When ordered Si0.5Ge0.5 (110) (space group Fmmm, No. 69) (slab thickness 12.7 Å, H-passivated) is calculated with BEEF-vdW, the valence band maximum below the vacuum level is 4.76 eV.
We ran DFT-PBEsol on Rb2N3I (100) (space group P4/mbm, No. 127) (thickness t = 12.4 Å) and found that its valence band maximum below the vacuum level is 5.40 eV.
When the (100) surface of Ga2BN2P (space group Imm2) (9.6 Å film) is calculated with DFT-PBEsol, the valence band maximum below the vacuum level is 5.37 eV.
When the (11-20) surface of Pb2SnSeTe2 (space group P3m1) (4.4 Å film) is calculated with SCAN, the valence band maximum below the vacuum level is 4.87 eV.
When CaAl2Te4 (100) (space group I422, No. 97) (thickness t = 4.0 Å) is calculated with DFT-HSE06, the valence band maximum below the vacuum level is 5.99 eV.
When SrTiN2 (100) (space group P4/nmm, No. 129) (thickness t = 17.3 Å) is calculated with DFT-PBEsol, the valence band maximum below the vacuum level is 3.49 eV.
When ordered Cd0.2Hg0.8Se0.2Te0.8 (010) (space group Imm2, No. 44) (thickness t = 4.6 Å) is calculated with DFT-HSE06, the valence band maximum below the vacuum level is 5.54 eV.
We ran r²SCAN+D3(BJ)-ATM on LiBiF4 (001) (space group I41/a, No. 88) (thickness t = 11.2 Å) and found that its valence band maximum below the vacuum level is 8.09 eV.
We ran PBEsol+D3(BJ) on the (010) surface of CsGaCl3 (space group P-1) (6.6 Å film) and found that its valence band maximum below the vacuum level is 5.86 eV.
We ran SCAN+rVV10 on a nanosheet of GeSSe (space group P21/c, No. 14) (2 monolayers) and found that its valence band maximum below the vacuum level is 6.30 eV.
We ran r²SCAN+rVV10 on the (010) surface of Cd2SnO4 (space group Pbam) (9.9 Å film) and found that its valence band maximum below the vacuum level is 6.08 eV.
When CaHgBr2 (11-20) (space group R-3m, No. 166) (thickness t = 6.2 Å) is calculated with r²SCAN+SOC, the valence band maximum below the vacuum level is 6.00 eV.
When BiTaO4 (010) (space group Cm, No. 8) (thickness t = 5.9 Å) is calculated with HISS, the valence band maximum below the vacuum level is 6.75 eV.
We ran DFT-HSE06 on a nanosheet of ReOF2 (remark: doubtful: the k-points may have missed a band edge, or a crossing of bands) and found that its valence band maximum below the vacuum level is 7.39 eV.
We ran DFT-r2SCAN on the (010) surface of Sc2Ag2SnS6 (space group C2/m) (16.7 Å film) and found that its valence band maximum below the vacuum level is 5.28 eV.
We ran r²SCAN+D3(BJ) on a nanosheet of TiS3 (space group Cmcm, No. 63) (3 monolayers) and found that its valence band maximum below the vacuum level is 5.52 eV.
When KHS (11-20) (space group R3m, No. 160) (thickness t = 4.9 Å) is calculated with r²SCAN+rVV10, the valence band maximum below the vacuum level is 5.22 eV.
When YTlSSe (11-20) (space group P63mc, No. 186) (thickness t = 8.0 Å) is calculated with TM, the valence band maximum below the vacuum level is 4.61 eV.
We ran DFT-r2SCAN on the (100) surface of ScAlO3 perovskite (space group Pnma) (10.4 Å film) and found that its valence band maximum below the vacuum level is 6.74 eV.
We ran r²SCAN+D3(BJ) on a nanosheet of InRhBr6 (space group C2, No. 5) (2 monolayers) and found that its valence band maximum below the vacuum level is 6.81 eV.
We ran DFT-PBEsol on Fr2Se3 (110) (space group Cmc21, No. 36) (thickness t = 13.0 Å) and found that its valence band maximum below the vacuum level is 3.74 eV.
We ran DFT-HSE06 on a substitutional antimony impurity at the hafnium site in a sheet of HfZr2S6 (substitution level 1/4) and found that its valence band maximum below the vacuum level is 6.48 eV.
We ran LDA+U on Ca2ZnO3 (100) (space group Immm, No. 71) (thickness t = 9.7 Å) and found that its valence band maximum below the vacuum level is 4.29 eV.
We ran DFT-r2SCAN on Ag2HgGeTe4 (100) (space group I-42m, No. 121) (thickness t = 6.3 Å) and found that its valence band maximum below the vacuum level is 5.38 eV.
We ran rVV10 on a nanosheet of GdSI (space group Pmmn, No. 59) (1 ML) and found that its valence band maximum below the vacuum level is 6.57 eV.
We ran HISS on ferroelectric orthorhombic HfO2 (110) (thickness t = 10.9 Å) and found that its valence band maximum below the vacuum level is 7.20 eV.
We ran HSEsol+SOC on a nanosheet of ordered Hf0.75Ti0.25S2 (space group R-3m, No. 166) (1 ML) and found that its valence band maximum below the vacuum level is 6.76 eV.
We ran DFT-r2SCAN on SrPb2F6 (001) (space group Immm, No. 71) (thickness t = 6.2 Å) and found that its valence band maximum below the vacuum level is 6.42 eV.
We ran DFT-PBEsol on ordered In0.4Ga0.2Al0.4Sb (100) (space group I-4m2, No. 119) (thickness t = 8.9 Å) and found that its valence band maximum below the vacuum level is 4.64 eV.
When ordered Bi2Se0.5Te2.5 (010) (space group C2/m, No. 12) (thickness t = 8.7 Å) is calculated with DFT-HSE06, the valence band maximum below the vacuum level is 5.24 eV.
When the (110) surface of Be2SeTe (space group I-42d) (7.6 Å film) is calculated with DFT-HSE06, the valence band maximum below the vacuum level is 6.17 eV.
We ran DFT-PBEsol on a (100) slab of BeTl2SiTe4 (ca. 8 Å thick, in the ordered crystal's own setting) and found that its valence band maximum below the vacuum level is 5.32 eV.